According to DFT (PBEsol), Mn substituting for Rh at the Σ5 (310)[001] symmetric tilt grain boundary in CsCl-type RhAl (one solute atom per 0.84 nm²) (remark: not checked against measurements) has a lowest segregation energy, referenced to a substitutional site in bulk RhAl (negative values favour segregation) of 0.05 eV. According to DFT (PBEsol), Al-site S at the coincidence interface of RhAl(110) on O-terminated α-quartz SiO2(0001) (Γ = 1/1.25 atoms/nm², 10:6 interface supercell, twisted by 0°, SiO2 lattice strained 0.9% and -1.1%) (remark: not checked against measurements; an idealized interface, with no sites tried inside the SiO2; the partner has distorted; a lower structure may exist; the solute relaxes over 1 Å off that site) has a lowest segregation energy, referenced to a substitutional site in bulk RhAl (negative values favour segregation) of -1.80 eV.